DFT results

* reaction Rh(EtCp)(cod)* → Rh(cod)* + (EtCp)* on Rh(111) precovered with 7.6 O per nm², 1.57 nm² cell, cod: 1,5-cyclooctadiene: harmonic transition-state theory on rev-vdW-DF2 (remark: this method missed its lab check on clean surfaces' barriers; includes a transfer of charge that depends on the cell, and is probably overstated; the layer has a lower arrangement that the search missed; the layer rearranges into a higher form than its reference, and a lower one may exist; the search may have missed a lower arrangement of the layer; the saddle is mainly another motion than the bond's breaking; may be too fast, as any rise to the separated fragments isn't counted) log10(kf/s⁻¹) at 200 °C -0.9, log10(kf/s⁻¹) at 300 °C 1.4, log10(kf/s⁻¹) at 400 °C 2.9
* dissociation of adsorbed (CH3)3CNH2 into adsorbed (CH3)3CNH and H on Mo(110) with 2.3 preadsorbed Cp ligands per nm², in-plane cell area 1.75 nm²: harmonic transition-state theory on rev-vdW-DF2 (remark: this method missed its lab check on clean surfaces' barriers; may be too fast, as any rise to the separated fragments isn't counted) log10(kf/s⁻¹) at 200 °C 7.2, log10(kf/s⁻¹) at 300 °C 8.2, log10(kf/s⁻¹) at 400 °C 8.9
* surface reaction BH2OC(CH3)(CHC(CH3)(O))_ads → acac_ads + BH2_ads on Ru(0001), acac: acetylacetonate: harmonic transition-state theory on r²SCAN+rVV10//rev-vdW-DF2 (remark: the same calculation in rev-vdW-DF2 missed its lab check on barriers; a lower, chelated state may have been missed) log10(kf/s⁻¹) at 200 °C 1.7, log10(kf/s⁻¹) at 300 °C 3.8, log10(kf/s⁻¹) at 400 °C 5.2
* the reaction Ir(EtCp)(chd)* → Ir(EtCp)* + chd* on Ir(211) precovered with 1.6 (EtCp) per nm², 1.82 nm² cell, chd: 1,3-cyclohexadiene: harmonic transition-state theory on optB88-vdW//rev-vdW-DF2 (remark: the same calculation in rev-vdW-DF2 missed its lab check on clean surfaces' barriers; an adsorbate's ring lies on the surface, and has nearly left its metal; may be too fast, as any rise to the separated fragments isn't counted) log10(kf/s⁻¹) at 200 °C 6.5, log10(kf/s⁻¹) at 300 °C 7.8, log10(kf/s⁻¹) at 400 °C 8.7